{"compound": "monoclinic Ge1 O4 Ti1", "space_group": "P21/c", "method": "PBEsol", "hole effective mass mh* harmonically averaged over directions [m_0]": 1.768}
{"compound": "Mg2TiSiO6", "space_group": "R3", "method": "PBE", "hole effective mass mh* harmonically averaged over directions [m_0]": 1.666}
{"compound": "monoclinic O6 Si2 Ti1", "space_group": "C2/c", "method": "PBE", "remark": "doubtful", "hole effective mass mh* harmonically averaged over directions [m_0]": 2.231}
{"compound": "TiO2-B", "method": "PBE", "hole effective mass mh* harmonically averaged over directions [m_0]": 3.684, "expt.": "TiO2 (anatase, I41/amd): hole mass = 0.8 m_e"}